Simulation summary

[r²SCAN+rVV10] rhombohedral VMg3S4 (R-3m, rhombohedral): largest site-resolved magnetic moment = 2.31 μ_B, spontaneous magnetization = 0.00 T, magnetic energy difference ΔE = E_other − EFM (lowest-energy other order) = -260 meV per magnetic atom
[r2SCAN] cubic InMnPd2 (Fm-3m, cubic) (remark: the magnetic order is undecided): magnetization M = 1.11 μ_B/atom
[r2SCAN] hexagonal Zn2Ta3N2 (P6_3/mmc, hexagonal): average volume per atom = 13.1 Å³ per atom
[HSE06] tetragonal SrLi2B14 (P4/mbm, tetragonal): calculated Eg (direct) = 0.42 eV, calculated band gap with SOC = 0.42 eV
[r2SCAN] tetragonal Pd10Ni8Ti4ScLu (P4/mmm, tetragonal): bulk modulus B0 = 185 GPa
[PBEsol] orthorhombic Y2Ba3O6 (Cmce, orthorhombic): weighted surface energy γ̄ (Wulff shape) = 0.64 J m-2, fraction of the Wulff shape covered by the predominant {hkl} family = 67 %, equilibrium crystal shape (ECS) flatness = 1.05, particle elongation (Gibbs–Wulff construction) = 1.01, sphericity (Wulff construction) = 0.87, energy of formation for a particle 5 nanometres in size = -2.956 eV per atom
[r²SCAN+rVV10] Al2SbAs (Pmm2): shear modulus of elasticity = 38 GPa, Young's modulus (Y) = 95 GPa
[r2SCAN] orthorhombic ReTaO6 (Cmme, orthorhombic): average volume per atom = 20.9 Å³ per atom
[PBEsol] ThSb3N (P4/nmm): calculated electronic band gap = 0.00 eV
[r²SCAN+rVV10] orthorhombic RhSc3S6 (F222, orthorhombic): formation energy = -1.76 eV per atom
[r2SCAN] SrAl2C2 (P-3m1), (01-12) surface: surface energy = 1.25 J m-2
[DD-r²SCANH with spin-orbit coupling] Ti4Sn11TeO32 (Fmmm): calculated electronic band gap = 2.80 eV
[SCAN] monoclinic W4GeP3 (Pm, monoclinic): density ρ = 12.77 g/cm³, N(EF) = 0.46 per eV per atom
[the study of doping limits (r²SCAN+rVV10, against HSE06's band edges)] Li8Ge2TeSe7 (Pm): p-type pinning energy relative to the VBM = 0.84 eV, n-type doping limit below the CBM = 0.60 eV, lesser of the p-type doping limit above EV and the n-type doping limit below EC = 0.60 eV
[r2SCAN] cubic ZnAg2F4 (Fd-3m, cubic): average volume per atom = 15.2 Å³ per atom
[r2SCAN] W2RuN (P63/mmc), dilute O solute: heat of solution of oxygen on the nitrogen sublattice = -1.90 eV, solution energy of O on the N site at saturation = 1.26 eV, volume change per O atom substituting for N = 0.5 Å3